DFT results

| Crystal | Space group | System | Functional | Remark | Result |
|---|---|---|---|---|---|
| trigonal BaBi2O6 | P-31m | potassium-for-barium substitution | DD-RSH-CAM | - | charge-state transition level (1+/0) referenced to the VBM 1.76 eV; charge-state transition level (1+/0) under the CBM 2.43 eV; charge-state transition level (0/1−) referenced to the VBM 2.16 eV; charge-state transition level (0/1−) under the CBM 2.03 eV |
| Ca5ZnO6 | C2/m | Zn on Ca's site, site 4g at 0 0.34 0 | r2SCAN with HSE06 band edges | further charges may be stable | charge-state transition level (1+/0) referenced to the VBM 0.98 eV; charge-state transition level (1+/0) under the CBM 4.17 eV |
| BaIn2Se4 | Fddd | Se vacancy, site 32h at 0.0 0.25 0.66 | DD-RSH-CAM | further charges may be stable | charge-state transition level (2+/0) referenced to the VBM 1.67 eV; charge-state transition level (2+/0) under the CBM 1.54 eV; charge-state transition level (0/1−) referenced to the VBM 2.87 eV; charge-state transition level (0/1−) under the CBM 0.34 eV; charge-state transition level (1−/2−) referenced to the VBM 3.09 eV; charge-state transition level (1−/2−) under the CBM 0.11 eV |
| bixbyite Dy2O3 | - | indium-for-dysprosium substitution, site 8a: 0 0 0 | DD-RSH-CAM | 4f levels left out | charge-state transition level (0/2−) referenced to the VBM 5.74 eV; charge-state transition level (0/2−) under the CBM 1.17 eV |
| triclinic GaSe2 | P1 | iodine-for-selenium substitution, site 1a: 0.4 0.49 0.43 | r2SCAN+rVV10 with HSE06 band edges | - | charge-state transition level (1+/0) referenced to the VBM 0.62 eV; charge-state transition level (1+/0) under the CBM 0.98 eV; charge-state transition level (0/1−) referenced to the VBM 1.15 eV; charge-state transition level (0/1−) under the CBM 0.45 eV |
| Cd2SiAs4 | Pnma | Si vacancy | r2SCAN with HSE06 band edges | further charges may be stable | charge-state transition level (1+/0) referenced to the VBM 0.01 eV; charge-state transition level (1+/0) under the CBM 0.76 eV; charge-state transition level (0/2−) referenced to the VBM 0.25 eV; charge-state transition level (0/2−) under the CBM 0.52 eV |
| baddeleyite (ZrO2) | - | defect pair of a calcium-for-zirconium substitution and a hafnium-for-zirconium substitution | r2SCAN meta-GGA | the host may rearrange around Ca_Zr–Hf_Zr(0) | charge-state transition level (0/2−) referenced to the VBM 0.48 eV |
| rhombohedral Ba6SrZr(BO3)6 | R-3 | vacant boron site | r2SCAN with HSE06 band edges | further charges may be stable | charge-state transition level (1−/3−) referenced to the VBM 2.89 eV; charge-state transition level (1−/3−) under the CBM 2.98 eV |
| rhombohedral CdInPS | R3m | vacant phosphorus site | DD-RSH-CAM | further charges may be stable | charge-state transition level (3+/1+) referenced to the VBM 0.49 eV; charge-state transition level (3+/1+) under the CBM 1.29 eV; charge-state transition level (1+/0) referenced to the VBM 1.34 eV; charge-state transition level (1+/0) under the CBM 0.45 eV; charge-state transition level (0/1−) referenced to the VBM 1.51 eV; charge-state transition level (0/1−) under the CBM 0.27 eV |
| 6H-ZnS | P63mc | S on Zn's site, site 2a at 0 0 0 | HSE06 hybrid DFT | - | charge-state transition level (1−/2−) referenced to the VBM 2.17 eV; charge-state transition level (1−/2−) under the CBM 1.23 eV |
| orthorhombic Cu2CdGeSe2S2 | Fmm2 | fluorine-for-selenium substitution | r2SCAN with HSE06 band edges | - | charge-state transition level (1+/1−) referenced to the VBM 0.80 eV; charge-state transition level (1+/1−) under the CBM 0.42 eV |
| orthorhombic SrY2S4 | Pnma | chlorine-for-sulfur substitution, Wyckoff 4c, x = 0.48, y = 0.25, z = 0.28 | HSE06 hybrid DFT | - | charge-state transition level (1+/0) referenced to the VBM 2.73 eV; charge-state transition level (1+/0) under the CBM 0.03 eV |
| α-SnO | P4/nmm | Ga on Sn's site next to Ga on Sn's site | r2SCAN meta-GGA | - | charge-state transition level (2+/0) referenced to the VBM 0.03 eV; charge-state transition level (0/2−) referenced to the VBM 0.36 eV |
| wurtzite AlN | P63mc | palladium-for-aluminum substitution | r2SCAN with HSE06 band edges | - | charge-state transition level (2+/1+) referenced to the VBM 0.50 eV; charge-state transition level (2+/1+) under the CBM 5.10 eV; charge-state transition level (1+/0) referenced to the VBM 1.45 eV; charge-state transition level (1+/0) under the CBM 4.15 eV; charge-state transition level (0/1−) referenced to the VBM 2.80 eV; charge-state transition level (0/1−) under the CBM 2.80 eV |
| cubic Y2(CO3)3 | I213 | nitrogen-for-oxygen substitution, Wyckoff 24c, x = 0.0, y = 0.37, z = 0.27 | HSE06 hybrid DFT | - | charge-state transition level (3+/2+) referenced to the VBM 0.29 eV; charge-state transition level (3+/2+) under the CBM 7.44 eV; charge-state transition level (2+/1+) referenced to the VBM 1.59 eV; charge-state transition level (2+/1+) under the CBM 6.14 eV; charge-state transition level (1+/0) referenced to the VBM 2.72 eV; charge-state transition level (1+/0) under the CBM 5.01 eV |
| MgGeAs2 | I-42d | Mg vacancy | r2SCAN with HSE06 band edges | - | charge-state transition level (2+/1+) referenced to the VBM 0.17 eV; charge-state transition level (2+/1+) under the CBM 1.34 eV; charge-state transition level (1−/2−) referenced to the VBM 0.38 eV; charge-state transition level (1−/2−) under the CBM 1.13 eV |